DFT results

Q: What does DD-r2SCAN give for $\mathrm{Ta_{Hf}}$ in ferroelectric orthorhombic hafnium dioxide (net spin moment: 0 μB for charge -3, 1 μB for charge -4) (remark: such barriers missed their lab check, and real ones can be far lower)?
A: The ΔE$_b$ for electron capture, q = -3 (classical, from potential energy curves along the configuration coordinate) is 0.00 eV and the electron capture barrier from Marcus theory (initial charge state -3) is 0.01 eV.